With DD-PBE0 on HSE06 geometries, we obtain for a nearest-neighbor $\mathrm{B_{Si}}$–$\mathrm{Mg_{Si}}$ pair in alpha-quartz silica (space group #154) (charge -2, spin 1/2, about C1 symmetry, nucleus: Mg with 4 O at 1.87 to 2.00 Å, part of the defect, 2.0 Å from the atom with the most spin) a ²⁵Mg nuclear quadrupole coupling constant of 10.1 MHz and a Voronoi spin population of the atom of -0.001 electrons.
With HSE06, we obtain for the $\mathrm{V_{Mg}}$ defect in rock-salt magnesium oxide (charge +1, spin 3/2, about C2v symmetry, nucleus: Mg with 6 O at 2.01 to 2.23 Å, 2.23 Å from the atom with the most spin, mean of 3 alike) (remark: HSE06, which gave the structure, may spread the hole too far) a ²⁵Mg nuclear quadrupole coupling constant of 5.82 MHz, a η of 0.13, a Voronoi spin population of the atom of 0.007 electrons, a spin-up minus spin-down s occupation in the atom's PAW sphere of -0.002 electrons, a PAW-sphere p spin population of the atom of 0.001 electrons and a d-orbital spin population in the atom's PAW sphere of 0.002 electrons.
Calculations on a nearest-neighbor $\mathrm{Mg_{Hf}}$–$\mathrm{V_{O}}$ pair in monoclinic hafnium oxide (space group #14) (charge +1, spin 1/2, on the O site with 3 Hf at a mean 2.08 Å, about C1 symmetry, nucleus: Mg with 6 O at 2.07 to 2.18 Å, part of the defect, 2.18 Å from the atom with the most spin) with DD-PBE0 on HSE06 geometries (remark: this charge is never the stable one) yield a ²⁵Mg nuclear quadrupole coupling constant of -8.48 MHz and a Voronoi spin population of the atom of -0.003 electrons.
Calculations on a nearest-neighbor $\mathrm{Mg_{In}}$–$\mathrm{V_{In}}$ pair in cubic indium oxide (charge 0, spin 1, on the In site with 6 O at a mean 2.18 Å and the In site with 6 O at a mean 2.19 Å, about C1 symmetry, nucleus: Mg with 5 O at 2.00 to 2.16 Å, part of the defect, 2.84 Å from the atom with the most spin) with DD-PBE0 on HSE06 geometries yield a ²⁵Mg nuclear quadrupole coupling constant of 9.19 MHz and a Voronoi spin population of the atom of 0.002 electrons.
With PBEsol on HSE06 geometries, we obtain for the $\mathrm{Mg_{Si}}$ defect in 4H-silicon carbide (4H polytype, charge +1, spin 3/2, on the quasi-cubic site of Si, about C3v symmetry, nucleus: Mg with 4 C at 2.11 to 2.16 Å, part of the defect, 2.11 Å from the atom with the most spin) a ²⁵Mg nuclear quadrupole coupling constant of 2.48 MHz and a Voronoi spin population of the atom of 0.118 electrons.
Calculations on Mg on Al's site next to a vacancy of O in α-Al2O3 (space group R-3c) (charge 0, spin 1/2, about C1 symmetry, nucleus: Mg with 5 O at 1.94 to 2.08 Å, part of the defect, 3.28 Å from the atom with the most spin) with r2SCAN on HSE06 geometries yield a ²⁵Mg nuclear quadrupole coupling constant of 13.0 MHz and a Voronoi spin population of the atom of 0.172 electrons.